## Cd$_{3}$MnS$_{4}$ [P$\bar{4}$3m, No. 215]
r2SCAN+rVV10 results
net magnetization: 0.00 μB/atom

## SrRh$_{2}$SnSb [P4/nmm, No. 129]
DFT (r2SCAN) results
reflectivity (450 nm): 44 %
reflectivity (550 nm): 50 %
reflectivity (633 nm): 56 %
reflectivity (650 nm): 58 %

## Ba$_{3}$Np$_{2}$N$_{6}$ [I4/mmm, No. 139]
hybrid DFT (HSE06) results
calculated energy gap: 0.87 eV

## MgFeRh [P4/nmm, No. 129]
DFT (r2SCAN) results
net magnetization: 1.17 μB/atom

## Ta3Ga2N [P4132]
DFT (r2SCAN) results
CIELAB lightness L*: 78
CIELAB red-green coordinate a*: -2
b* coordinate in CIELAB colour space: 4
chroma C*: 4

## Bi$_{2}$Te$_{7}$Cl$_{8}$ [P$\bar{1}$, No. 2]
r2SCAN+rVV10 results
elastic constant C$_{24}$: 4.1 GPa
elastic constant C$_{25}$: 0.6 GPa
elastic constant C$_{26}$: -2.1 GPa
elastic constant C$_{34}$: 0.5 GPa
elastic constant C$_{35}$: -2.9 GPa
elastic constant C$_{36}$: 2.4 GPa

## Na$_{2}$SrZn$_{2}$S$_{4}$ [C2/m, No. 12]
r2SCAN shifted to the HSE06 gap results
direct absorption edge (α = 1 μm⁻¹): 3.54 eV
calculated offset of the absorption onset above the band gap: 0.24 eV
direct absorption edge (α = 10 μm⁻¹): 4.38 eV
direct-transition absorption coefficient α(589 nm): 0.00 per μm
photovoltaic efficiency limit of a 0.5 μm film from direct optical transitions: 1.3 %

## VRuAs [F$\bar{4}$3m, No. 216]
hybrid DFT (HSE06) results
calculated direct gap E$_{g}$^dir: 1.93 eV
calculated E$_{gap}$ with SO coupling: 1.15 eV

## CaRh2Ga3 [Cmcm]
DFT (r2SCAN) results
bulk modulus: 98 GPa

## YInSe$_{3}$ [R3m, No. 160]
r2SCAN+rVV10 results
nearest-neighbour In–Se distance: 2.53 angstrom
nearest-neighbour Y–Se distance: 2.78 angstrom

## CsRb$_{2}$PdCl$_{5}$ [P4/mbm, No. 127]
r2SCAN+rVV10 results
n(Cl 3p) per atom summed over filled states: 5.6
normalized first moment of the occupied Cl 3p projected density of states about the VBM: -1.77 eV

## KCuPaS$_{3}$ [Cmcm, No. 63]
DFT (r2SCAN) results
E$_{f}$: -1.54 eV atom⁻¹